First-principles data

amorphous InGaZnO4, O atom (bonded to 3 In and 1 Ga; to 3 In without the defect; 2.75 Å from the defect) at an O vacancy holding one H (charge -1; as H on metal; the missing O was bonded to 2 In and 1 Ga; nearest metals Ga at 2.1 Å, Ga at 2.3 Å, In at 2.6 Å, In at 2.8 Å and In at 3.5 Å) / HSE06 on r2SCAN geometries (remark: such values missed their lab check; a learned potential made the glass; it may ionize in a larger cell; metals trap two of the electrons, and in HSE06 such forms are almost never as stable as charge +1) / ¹⁷O quadrupole coupling constant (C_Q): 1.05 MHz